At the HSE06 level, S_O-Si_Hf in monoclinic hafnia (P21/c) (remark: S_O–Si_Hf(+4) has rearranged away from the named sites; a level of S_O–Si_Hf may be missing) shows a net spin moment (charge +4) of 0 μB.